Compound & System & Theory & Mean bond length from Sb to the ligand's phenolic O [angstrom] & Mean Sb–O(hydroxido) bond length [angstrom] & Number of solute–outer water hydrogen bonds with the solute as donor & Number of hydrogen bonds donated to the solute by outer-shell water molecules \\
\hline
[Sb(C$_{6}$H$_{4}$O$_{2}$)(OH)$_{4}$]⁻(aq) & octahedral, singlet, ligand bound by 2 phenolic O; ligand, in any protonation state: catecholate & B3LYP-D4/C-PCM with 12 explicit outer waters & 2.067 & 2.000 & 4 & 7 \\